Calculated properties

With PBEsol ΔSCF on r²SCAN geometries, we obtain for the Ga–Cd complex (Ga_i–Cd_Ga) in wurtzite GaN [P6_3mc, #186] (charge +2, atom: Cd with 5 N at 2.05 to 2.43 Å and 5 Ga at 2.40 to 2.62 Å, part of the defect) (remark: such values missed their lab check, which had only other elements) a Cd 3d core-level shift with respect to Cd_Ga in the -1 charge state of 2.70 eV.